Calculated properties

K2InBiIBr5 [P1] by DFT-PBEsol -> electron effective mass 0.36 m_0